First-principles data

r²SCAN gives NbMo [No. 221] a volume per atom of 16.7 Å³ per atom.
r²SCAN gives Ag$_{5}$SbO$_{4}$S [No. 129] (remark: doubtful: two programs disagree under PBEsol) an enthalpy of formation of -0.53 eV/atom.